Relaxed structures from a DFT study of interstitial Li at the As core of the Lomer edge dislocation in GaAs (F-43m)

They can include metastable forms and reference structures, such as a clean host or a free molecule. Learned potentials proposed many of the starting structures, and made any amorphous part.

The defect in the dipole's cell (As280Ga280Li, charge +1), relaxed in r2SCAN:
561
Lattice="19.9079 -20.1493 -2.0116 19.9108 20.1493 1.9971 0 0 16.0337" pbc="T T T"
Ga 19.973 -17.987 -0.009
As 22.066 -16.556 -0.011
As 18.135 -16.447 0.008
Ga 24.445 -12.287 -0.012
Ga 20.462 -12.237 -0.01
Ga 16.558 -12.138 -0.011
Ga 12.638 -11.973 -0.009
As 26.519 -10.892 -0.011
As 22.471 -10.806 -0.011
As 10.619 -10.665 -0.005
As 14.645 -10.67 -0.01
As 18.543 -10.749 -0.011
Ga 8.619 -6.669 -0.001
Ga 12.605 -6.67 -0.01
Ga 16.515 -6.561 -0.011
Ga 20.387 -6.476 -0.011
Ga 24.397 -6.466 -0.011
Ga 28.473 -6.397 -0.011
Ga 32.565 -6.395 -0.012
As 10.615 -5.364 -0.004
As 6.712 -5.223 -0.001
As 14.515 -5.223 -0.007
As 18.371 -5.035 -0.009
As 22.332 -5.026 -0.009
As 26.366 -4.973 -0.011
As 34.671 -4.98 -0.013
As 30.513 -4.891 -0.011
Ga 31.153 -1.301 -0.012
Ga 9.398 -1.245 -0.006
Ga 11.831 -1.248 -0.002
Ga 5.558 -0.823 -0.003
Ga 15.683 -0.824 -0.005
Ga 1.562 -0.733 -0.002
Ga 19.703 -0.74 -0.007
Ga 23.753 -0.683 -0.008
Li 33.774 -0.734 -0.012
Ga 27.936 -0.637 -0.01
Ga 37.341 -0.608 -0.016
As 19.542 -19.394 1.988
Ga 18.323 -15.062 2.011
Ga 22.272 -15.138 1.995
As 24.359 -13.74 1.992
As 20.354 -13.65 2.001
As 16.48 -13.511 1.995
Ga 18.548 -9.358 1.994
Ga 22.473 -9.364 1.993
Ga 26.508 -9.403 1.994
Ga 10.616 -9.324 1.999
Ga 14.64 -9.326 1.993
As 8.604 -8.011 2.003
As 12.63 -8.011 1.995
As 16.591 -7.928 1.994
As 20.485 -7.898 1.994
As 24.477 -7.929 1.993
As 28.51 -7.891 1.996
Ga 10.607 -4.034 2
Ga 6.828 -3.862 2.005
Ga 14.392 -3.863 1.995
Ga 18.172 -3.624 1.995
Ga 22.143 -3.593 1.993
Ga 26.225 -3.516 1.998
Ga 34.785 -3.521 1.998
Ga 30.527 -3.42 2.035
As 8.782 -2.519 1.995
As 12.44 -2.522 2.006
As 5.105 -2.213 1.999
As 16.119 -2.213 1.999
As 20.058 -2.145 1.997
As 24.064 -2.112 1.992
As 32.749 -2.079 2.02
As 36.963 -2.089 1.965
As 28.229 -2.045 2.017
Ga 8.194 1.905 1.998
Ga 13.042 1.902 2.003
Ga 4.069 2.101 2.001
Ga 17.179 2.093 2
Ga 21.198 2.147 1.997
Ga 25.137 2.205 1.982
Ga 36.02 2.277 1.977
Ga 32.282 2.64 1.959
Ga 28.79 2.715 2.012
As 10.621 3.098 2.001
As 6.254 3.462 1.997
As 14.992 3.454 2.004
As 19.101 3.579 2.002
As 23.075 3.641 2
As 34.294 3.931 1.992
As 26.762 3.953 2.003
As 30.561 4.269 1.99
Ga 8.608 7.712 2
Ga 12.634 7.712 2.001
Ga 16.704 7.857 2.002
Ga 20.694 7.897 2.002
Ga 24.589 8.014 1.998
Ga 28.513 8.174 1.993
As 10.62 9.233 2
As 14.629 9.256 2.001
As 18.681 9.331 2.002
As 22.602 9.399 2
As 26.505 9.476 1.998
Ga 24.622 13.589 1.999
Ga 16.741 13.684 2
Ga 20.748 13.678 1.999
As 18.801 15.128 1.997
As 22.766 15.114 1.997
Ga 19.941 -18.001 3.994
As 22.041 -16.565 3.994
As 18.07 -16.501 3.995
Ga 24.442 -12.288 3.997
Ga 20.46 -12.238 4.004
Ga 16.554 -12.136 3.997
Ga 12.637 -11.969 4.003
As 26.517 -10.894 3.998
As 22.47 -10.806 3.999
As 10.618 -10.663 4.004
As 14.644 -10.667 4
As 18.541 -10.749 3.998
Ga 8.619 -6.669 4.008
Ga 12.605 -6.67 3.999
Ga 16.515 -6.56 3.997
Ga 20.386 -6.475 3.998
Ga 24.392 -6.47 3.999
Ga 28.463 -6.409 4.013
Ga 32.575 -6.398 4.005
As 10.614 -5.364 4.004
As 6.712 -5.223 4.007
As 14.515 -5.222 4.001
As 18.371 -5.034 3.999
As 22.331 -5.025 3.998
As 26.364 -4.982 3.998
As 34.684 -4.988 4
As 30.503 -4.913 4.026
Ga 9.393 -1.244 4.002
Ga 11.828 -1.246 4.007
Ga 5.541 -0.823 4.004
Ga 15.682 -0.824 4.003
Ga 1.523 -0.737 4.002
Ga 19.703 -0.741 4.001
Ga 23.743 -0.697 3.998
Ga 33.198 -0.652 3.979
Ga 37.293 -0.688 3.98
Ga 27.822 -0.623 3.998
As 7.743 0.52 3.999
As 13.486 0.517 4.009
As 3.669 0.696 4.002
As 17.563 0.691 4.005
As 21.597 0.747 4.002
As 25.629 0.828 3.998
As 35.421 0.847 3.96
As 29.286 1.347 3.995
As 31.775 1.345 3.994
Ga 10.621 4.628 4.005
Ga 6.414 4.906 4.003
Ga 14.827 4.901 4.007
Ga 18.881 5.002 4.006
Ga 22.851 5.054 4.003
Ga 26.677 5.319 4.005
Ga 34.374 5.307 3.986
Ga 30.54 5.577 3.99
As 8.589 6.206 4.005
As 12.653 6.204 4.005
As 16.793 6.401 4.007
As 20.813 6.474 4.006
As 24.662 6.643 4.006
As 28.526 6.839 3.996
As 32.542 6.851 3.996
Ga 10.618 10.738 4.006
Ga 14.637 10.747 4.006
Ga 18.673 10.779 4.005
Ga 22.593 10.793 4.004
Ga 26.503 10.822 4.002
As 16.668 12.217 4.003
As 24.552 12.219 4.002
As 12.628 12.259 4.007
As 20.655 12.252 4.003
Ga 22.96 16.526 4.002
Ga 18.975 16.572 3.994
As 21.078 18.009 3.995
As 19.539 -19.398 6.002
Ga 18.294 -15.094 6.001
Ga 22.26 -15.144 5.999
As 20.333 -13.669 5.999
As 24.349 -13.746 5.997
As 16.479 -13.51 6.002
Ga 18.546 -9.357 6.001
Ga 22.474 -9.362 6.001
Ga 26.505 -9.409 6.006
Ga 10.615 -9.322 6.008
Ga 14.64 -9.323 6.002
As 8.603 -8.009 6.012
As 12.629 -8.01 6.004
As 16.591 -7.925 6.003
As 20.485 -7.897 6.002
As 24.478 -7.929 6.002
As 28.508 -7.901 6.01
Ga 10.608 -4.034 6.008
Ga 6.828 -3.862 6.013
Ga 14.392 -3.862 6.004
Ga 18.174 -3.624 6.004
Ga 22.148 -3.595 6.003
Ga 26.237 -3.524 6.001
Ga 34.817 -3.525 5.999
Ga 30.531 -3.381 6.001
As 8.782 -2.519 6.004
As 12.44 -2.521 6.014
As 5.104 -2.214 6.008
As 16.121 -2.213 6.008
As 20.061 -2.145 6.005
As 24.073 -2.115 6.003
As 36.974 -2.109 5.992
As 28.234 -2.024 6.002
As 32.82 -2.027 6.006
Ga 8.184 1.903 6.005
Ga 13.041 1.901 6.011
Ga 4.05 2.096 6.007
Ga 17.179 2.093 6.009
Ga 21.199 2.144 6.006
Ga 25.137 2.208 6.004
Ga 35.917 2.203 5.979
Ga 28.799 2.684 5.998
Ga 32.265 2.682 5.996
As 10.617 3.096 6.008
As 6.241 3.459 6.005
As 14.991 3.453 6.012
As 19.102 3.578 6.01
As 23.075 3.641 6.008
As 26.775 3.94 6.004
As 34.284 3.942 5.996
As 30.532 4.283 5.999
Ga 8.606 7.711 6.01
Ga 12.634 7.71 6.01
Ga 16.705 7.856 6.011
Ga 20.694 7.897 6.01
Ga 24.587 8.016 6.009
Ga 28.513 8.174 6
As 10.619 9.231 6.01
As 14.63 9.254 6.01
As 18.682 9.331 6.01
As 22.601 9.401 6.01
As 26.505 9.476 6.006
Ga 24.624 13.588 6.008
Ga 16.752 13.676 6.01
Ga 20.749 13.68 6.005
As 18.804 15.132 6
As 22.768 15.113 6.005
Ga 19.941 -18.001 8.009
As 22.04 -16.565 8.003
As 18.07 -16.501 8.006
Ga 24.439 -12.293 8.001
Ga 20.459 -12.239 7.996
Ga 16.554 -12.136 8.007
Ga 12.637 -11.969 8.008
As 26.514 -10.902 8.004
As 22.469 -10.808 8
As 10.618 -10.663 8.011
As 14.644 -10.667 8.005
As 18.541 -10.749 8.004
Ga 8.62 -6.669 8.017
Ga 12.605 -6.67 8.008
Ga 16.515 -6.559 8.007
Ga 20.387 -6.475 8.006
Ga 24.395 -6.47 8.006
Ga 28.474 -6.392 8.006
Ga 32.581 -6.39 8.005
As 10.615 -5.364 8.013
As 6.713 -5.222 8.016
As 14.515 -5.222 8.01
As 18.372 -5.034 8.008
As 22.333 -5.025 8.007
As 26.369 -4.977 8.006
As 34.687 -4.981 8.005
As 30.525 -4.87 8.006
Ga 9.392 -1.244 8.011
Ga 11.827 -1.246 8.015
Ga 5.539 -0.824 8.013
Ga 15.683 -0.824 8.011
Ga 1.522 -0.74 8.014
Ga 19.704 -0.742 8.01
Ga 23.745 -0.699 8.009
Ga 37.302 -0.697 8.001
Ga 27.835 -0.624 8.007
Ga 33.225 -0.626 8.004
As 7.74 0.519 8.008
As 13.486 0.517 8.017
As 3.665 0.694 8.011
As 17.563 0.691 8.013
As 21.598 0.747 8.011
As 25.634 0.822 8.01
As 35.419 0.831 8.001
As 31.774 1.35 8.004
As 29.287 1.35 8.005
Ga 10.618 4.626 8.012
Ga 6.407 4.903 8.01
Ga 14.827 4.899 8.015
Ga 18.882 5.001 8.014
Ga 22.851 5.054 8.012
Ga 26.683 5.31 8.008
Ga 34.377 5.309 8.002
Ga 30.531 5.579 8.005
As 8.585 6.202 8.011
As 12.652 6.201 8.013
As 16.794 6.399 8.015
As 20.813 6.473 8.014
As 24.667 6.637 8.011
As 28.522 6.844 8.007
As 32.539 6.846 8.003
Ga 10.62 10.734 8.015
Ga 14.64 10.743 8.016
Ga 18.676 10.776 8.015
Ga 22.592 10.795 8.012
Ga 26.504 10.821 8.011
As 16.672 12.212 8.014
As 24.553 12.219 8.011
As 12.632 12.255 8.017
As 20.654 12.254 8.01
Ga 22.961 16.526 8.009
Ga 18.989 16.559 8.007
As 21.077 18.007 8.005
As 19.542 -19.394 10.016
Ga 18.322 -15.062 9.991
Ga 22.271 -15.139 10.005
As 20.353 -13.65 9.998
As 24.357 -13.743 10.006
As 16.479 -13.511 10.009
Ga 18.548 -9.358 10.009
Ga 22.471 -9.366 10.006
Ga 26.504 -9.41 10.003
Ga 10.616 -9.324 10.017
Ga 14.64 -9.326 10.011
As 8.604 -8.011 10.02
As 12.63 -8.011 10.013
As 16.591 -7.928 10.011
As 20.485 -7.898 10.01
As 24.476 -7.932 10.008
As 28.508 -7.901 10
Ga 10.608 -4.034 10.017
Ga 6.828 -3.862 10.022
Ga 14.392 -3.862 10.012
Ga 18.174 -3.624 10.013
Ga 22.148 -3.595 10.013
Ga 26.237 -3.524 10.012
Ga 34.817 -3.525 10.01
Ga 30.532 -3.382 10.01
As 8.782 -2.519 10.013
As 12.44 -2.52 10.022
As 5.104 -2.214 10.018
As 16.121 -2.213 10.016
As 20.061 -2.145 10.015
As 24.073 -2.115 10.014
As 36.974 -2.109 10.012
As 28.234 -2.025 10.011
As 32.82 -2.027 10.002
Ga 8.184 1.902 10.014
Ga 13.041 1.901 10.02
Ga 4.05 2.096 10.017
Ga 17.179 2.093 10.017
Ga 21.199 2.144 10.016
Ga 25.137 2.208 10.015
Ga 35.917 2.203 10.021
Ga 28.799 2.684 10.013
Ga 32.265 2.682 10.013
As 10.617 3.096 10.017
As 6.241 3.458 10.013
As 14.991 3.453 10.021
As 19.102 3.578 10.019
As 23.074 3.641 10.016
As 26.776 3.94 10.012
As 34.284 3.942 10.008
As 30.532 4.283 10.011
Ga 8.606 7.707 10.015
Ga 12.635 7.707 10.017
Ga 16.706 7.854 10.019
Ga 20.695 7.895 10.019
Ga 24.587 8.017 10.013
Ga 28.513 8.174 10.014
As 10.62 9.227 10.017
As 14.631 9.25 10.017
As 18.684 9.328 10.019
As 22.601 9.401 10.015
As 26.505 9.476 10.016
Ga 24.624 13.588 10.016
Ga 16.753 13.676 10.017
Ga 20.752 13.676 10.016
As 18.807 15.128 10.015
As 22.768 15.114 10.014
Ga 19.972 -17.987 12.013
As 22.065 -16.557 12.01
As 18.135 -16.447 11.994
Ga 24.444 -12.288 12.01
Ga 20.461 -12.238 12.009
Ga 16.557 -12.138 12.015
Ga 12.638 -11.973 12.02
As 26.519 -10.893 12.012
As 22.471 -10.807 12.011
As 10.619 -10.665 12.021
As 14.645 -10.671 12.015
As 18.543 -10.749 12.013
Ga 8.62 -6.67 12.025
Ga 12.605 -6.671 12.016
Ga 16.515 -6.561 12.014
Ga 20.387 -6.476 12.014
Ga 24.391 -6.472 12.012
Ga 28.463 -6.409 11.998
Ga 32.575 -6.398 12.005
As 10.615 -5.364 12.021
As 6.713 -5.223 12.024
As 14.515 -5.223 12.018
As 18.371 -5.035 12.017
As 22.331 -5.026 12.017
As 26.363 -4.983 12.013
As 34.684 -4.987 12.009
As 30.503 -4.913 11.985
Ga 9.393 -1.244 12.019
Ga 11.828 -1.246 12.024
Ga 5.541 -0.823 12.023
Ga 15.682 -0.824 12.02
Ga 1.523 -0.737 12.027
Ga 19.703 -0.741 12.019
Ga 23.743 -0.697 12.019
Ga 33.198 -0.651 12.028
Ga 37.293 -0.689 12.023
Ga 27.822 -0.623 12.016
As 7.743 0.52 12.018
As 13.486 0.517 12.026
As 3.669 0.696 12.022
As 17.563 0.691 12.022
As 21.597 0.748 12.02
As 25.629 0.828 12.021
As 35.421 0.847 12.041
As 29.286 1.347 12.016
As 31.774 1.345 12.015
Ga 10.62 4.627 12.02
Ga 6.413 4.905 12.017
Ga 14.827 4.899 12.024
Ga 18.882 5.001 12.023
Ga 22.851 5.054 12.022
Ga 26.676 5.319 12.01
Ga 34.373 5.307 12.018
Ga 30.54 5.577 12.02
As 8.589 6.203 12.02
As 12.653 6.202 12.022
As 16.794 6.399 12.024
As 20.813 6.473 12.023
As 24.662 6.643 12.016
As 28.526 6.839 12.018
As 32.542 6.851 12.009
Ga 10.619 10.733 12.018
Ga 14.64 10.743 12.019
Ga 18.677 10.776 12.022
Ga 22.594 10.793 12.022
Ga 26.503 10.822 12.02
As 16.672 12.212 12.02
As 24.552 12.219 12.02
As 12.632 12.255 12.016
As 20.655 12.253 12.022
Ga 22.961 16.526 12.019
Ga 18.989 16.559 12.021
As 21.077 18.007 12.018
As 19.604 -19.381 14.019
Ga 18.324 -15.063 14.018
Ga 22.275 -15.136 14.016
As 20.356 -13.65 14.016
As 24.361 -13.739 14.015
As 16.481 -13.512 14.019
Ga 18.548 -9.358 14.018
Ga 22.474 -9.364 14.017
Ga 26.508 -9.404 14.016
Ga 10.616 -9.324 14.024
Ga 14.641 -9.327 14.019
As 8.604 -8.011 14.029
As 12.63 -8.012 14.021
As 16.592 -7.928 14.019
As 20.486 -7.898 14.019
As 24.477 -7.929 14.018
As 28.51 -7.892 14.015
Ga 10.607 -4.034 14.025
Ga 6.829 -3.862 14.029
Ga 14.392 -3.863 14.02
Ga 18.172 -3.625 14.021
Ga 22.143 -3.594 14.021
Ga 26.224 -3.517 14.014
Ga 34.785 -3.521 14.01
Ga 30.526 -3.419 13.976
As 8.782 -2.519 14.021
As 12.44 -2.522 14.03
As 5.105 -2.213 14.027
As 16.119 -2.213 14.025
As 20.057 -2.145 14.023
As 24.063 -2.112 14.024
As 32.749 -2.077 13.989
As 36.963 -2.089 14.039
As 28.227 -2.046 13.996
Ga 8.194 1.904 14.022
Ga 13.042 1.902 14.028
Ga 4.069 2.1 14.023
Ga 17.179 2.093 14.026
Ga 21.198 2.147 14.025
Ga 25.137 2.205 14.038
Ga 36.02 2.277 14.023
Ga 32.282 2.641 14.049
Ga 28.79 2.715 13.998
As 10.621 3.098 14.025
As 6.254 3.462 14.021
As 14.992 3.453 14.03
As 19.101 3.579 14.028
As 23.075 3.641 14.026
As 34.294 3.931 14.013
As 26.762 3.953 14.012
As 30.561 4.27 14.019
Ga 8.607 7.711 14.023
Ga 12.634 7.71 14.025
Ga 16.705 7.856 14.027
Ga 20.694 7.897 14.027
Ga 24.589 8.014 14.024
Ga 28.513 8.174 14.021
As 10.62 9.231 14.024
As 14.63 9.254 14.025
As 18.682 9.331 14.028
As 22.602 9.399 14.025
As 26.505 9.476 14.024
Ga 24.624 13.588 14.024
Ga 16.751 13.676 14.023
Ga 20.749 13.679 14.027
As 18.804 15.131 14.029
As 22.768 15.113 14.022
As 7.753 0.522 16.025
As 13.487 0.517 16.034
As 3.694 0.7 16.029
As 17.563 0.691 16.03
As 21.597 0.748 16.028
As 25.655 0.817 16.026
As 35.559 0.995 16.017
As 31.769 1.254 16.021
As 29.272 1.426 16.022
Ga 10.622 4.629 16.03
Ga 6.416 4.907 16.027
Ga 14.827 4.901 16.032
Ga 18.882 5.002 16.031
Ga 22.851 5.054 16.029
Ga 26.682 5.314 16.025
Ga 34.379 5.299 16.019
Ga 30.537 5.572 16.022
As 8.591 6.206 16.029
As 12.654 6.204 16.031
As 16.793 6.401 16.033
As 20.813 6.474 16.032
As 24.666 6.639 16.028
As 28.527 6.84 16.024
As 32.543 6.842 16.019
Ga 10.618 10.738 16.028
Ga 14.637 10.747 16.029
Ga 18.673 10.779 16.031
Ga 22.593 10.793 16.03
Ga 26.503 10.822 16.028
As 16.668 12.217 16.03
As 24.552 12.219 16.028
As 12.628 12.259 16.027
As 20.655 12.252 16.029
Ga 22.96 16.526 16.026
Ga 18.975 16.572 16.034
As 21.078 18.009 16.029
